[r2SCAN meta-GGA] HfB₂ (space group P6/mmm), added Be atom, on a B site, having kicked out the B atom: Be magnetic moment = 0 Bohr magnetons, relaxation volume ΔV_rel = 16.3 Å3, shortest beryllium-boron distance = 1.92 Å
[r2SCAN meta-GGA] amorphous Ti₃₇Al₂₇C₃₆ with one added Be atom, initial guess: largest voids, structure relaxed, mean across sites (remark: a learned potential made the glass): magnetic moment of Be at its equilibrium site = 0 Bohr magnetons, equilibrium distance between Be and the closest atom = 1.87 Å